Calculated properties

Crystal; Case; Method; Remark; Rh 3d5/2 core-level binding energy (CLBE, Fermi-level reference, aligned to one measured peak) [eV]; Rh 3d5/2 chemical shift referenced to the substrate's own Rh 3d5/2 line [eV]
pristine Rh(111); "surface Rh atom (bonded to 9 Rh, and to N and Hf of the adsorbate; 0.2 Å above the adsorbate-free surface's top heavy atom; one of 3 alike) beside intact adsorbed Hf(NMe2)4, at a coverage of 1.01/nm²"; RPBE ΔSCF on r2SCAN+rVV10 geometries; its lab check passed, but had no case like this; 307.14; -0.08